compound & symmetry & system & functional & d_min(S-Al) [Å] & off-centre shift of sulfur relative to its lattice site [Å] \\
\hline
aluminium & Fm-3m & Ti-S pair (Ti on Al's site and S off-centre on a vacant Al site), 108-site supercell, 2.42 Å apart, on lattice sites 2.82 Å apart, sharing 4 host neighbours, S beside 5 Al & r2SCAN & 2.55 & 0.46 \\